Computed values

With PBE0-D3(BJ)//ωB97X-D3(BJ), we obtain for the gas-phase dissociative ionization e⁻ + ScCl3(SMe2) → ScCl3⁺ + Me2S + 2 e⁻ (remark: not checked against measurements) a thermochemical threshold at 0 K of 12.11 eV.
With r²SCAN+rVV10, we obtain for the etch step (*O)2SiF2 + H2(g) → (*O)SiHF2 + *OH (H2 breaking the Si-O back bond; once the site has reacted with 1 HF) on amorphous SiO2 surface bearing 4.1 OH per square nanometer (at the Si that starts bonded to F at 1.57, F at 1.58, O at 1.60 and O at 1.61 Å, whose 1.61 Å bond breaks, 1.45 nm² cell) (remark: one patch of a glass that a learned potential made; one site of one small amorphous model; the surface is metastable, as it has a lower form) a Si-H distance at the transition state (a bond that the reaction forms) of 1.65 Å, a O-H distance at the transition state (a bond that the reaction forms) of 1.17 Å, a scissile H–H bond length in the transition-state geometry of 1.08 Å, a scissile Si–O bond length in the transition structure of 1.79 Å and a lower bound for the imaginary wavenumber at the transition state of 1255 cm-1.